Calculated properties

According to DFT (r2SCAN), Co5Ni4 (I4/mmm) has a free-carrier plasma frequency of 6.34 eV, a square root of the mean-square Fermi velocity of 4.38 ×10⁵ m/s, a λ × ρ0 of 8.00 ×10⁻¹⁶ Ω m², a minimum plasma frequency of 6.25 eV, a maximum Drude plasma frequency of 6.39 eV and a ρλ product along the best axis of 7.36 ×10⁻¹⁶ Ω m². At the DFT (r2SCAN) level, Mg2CdZn2S5 (I-4m2) shows an electron band mass of 0.24 m0. According to r²SCAN+U, Fe(VO)2(PO4)2 (P21/c) has a theoretical band gap Eg of 1.61 eV. At the DFT (r2SCAN) level, Nb15Ru (Pm-3m) shows a Nb 4d projected DOS at the Fermi level (states/eV per Nb atom) of 1.05 and a Ru 4d projected DOS at the Fermi level (states/eV per Ru atom) of 0.54. At the DFT (r2SCAN) level, Sr6BiAl(BO3)6 (R-3) shows a band-gap shift per unit pressure of 9.6 meV/GPa, a theoretical volumetric deformation potential of the energy gap of -0.84 eV, a theoretical logarithmic volume derivative of the minimum direct bandgap of -1.69 eV and a bulk modulus of 87.3 GPa. According to DFT (r2SCAN), Sr3Pd2P4 (C2/m) (remark: metallic, and in good metals electrons carry most of the heat) has an electronic thermal conductivity from the Wiedemann–Franz law at 300 K of 8.7 W/m·K, a K/G of 1.73, a longitudinal wave speed cL of 5.10 km s⁻¹, a shear-wave speed cs of 2.91 km s⁻¹, a Debye-averaged speed of sound of 3.24 km s⁻¹, a ΘD of 346 K and a minimum lattice contribution to the thermal conductivity of 0.78 W/m·K. At the DFT (r2SCAN) level, PtZn2 (Pnma) shows an E_form of -0.50 eV atom⁻¹. According to DFT (r2SCAN), VGa2Al (I-4m2) has an elastic modulus c11 of 251 GPa, an elastic modulus c12 of 106 GPa, an elastic modulus c13 of 51.0 GPa, an elastic modulus c33 of 276 GPa, an elastic modulus c44 of 94.6 GPa and an elastic modulus c66 of 134 GPa.